{"formula": "Ga2TeSe", "sg": "P-3m1", "xc": "PET-OMat-S (machine-learned potential)", "remark": "doubtful: it includes the strain energy of another functional's geometry", "energy relative to the P-6m2 order with 30% unlike pairs [meV/atom]": 1.414}